Simulation summary

We ran HSE06+D3(BJ) on Br3Hf2ISe4 (#1) and found that its formation energy is -1.29 eV/atom.

We ran vdW-DF-C09 on GaNaSe2 (#166) and found that its formation energy is -0.82 eV/atom.